Calculations on Au2GaAl3 (Pn-3m) with r2SCAN yield an average volume per atom of 18 A^3/atom.

Calculations on WCo7 (P-6m2, #187) with r2SCAN yield an average volume per atom of 11 A^3/atom.

With r2SCAN, we obtain for Sr3Al10Si2 (C2/m, #12) an average volume per atom of 22 A^3/atom.

With r2SCAN, we obtain for VAl4 (P21/m, #11) an average volume per atom of 15 A^3/atom.

With r2SCAN, we obtain for Sc3SiB5 (Imma, #74) an average volume per atom of 11 A^3/atom.

With r2SCAN, we obtain for Li4BaZn (P-6m2, #187) an average volume per atom of 26 A^3/atom.

With r2SCAN+rVV10, we obtain for Ca2As2O7 (C2, #5) an average volume per atom of 14 A^3/atom.

With r2SCAN, we obtain for Pb2Ta2O7 (R-3m, #166) an average volume per atom of 14 A^3/atom.